formula & symmetry & case & method & remark & result \\
\hline
monoclinic Hf$_2$TaW$_2$C$_5$ & #12 & - & r²SCAN & - & volume 11.3 Å³/atom \\
BaSrZrTiO6 & F-43m & - & PBEsol & - & bulk modulus 174 GPa \\
trigonal ZrSeTe & #156 & isolated sheet, 3 layers thick & optB86b-vdW & doubtful & work function 5.05 eV \\
monoclinic CoNiAl$_2$ & #10 & Cu$_{Ni}$, 25% Cu substitution & PBE & - & density of states within about 0.4 eV of the Fermi level 0.705 states/eV per atom; spin polarisation near the Fermi level -31.35 %; net spin moment of the cell 2.704 μB; largest spin moment on one atom 0.654 μB \\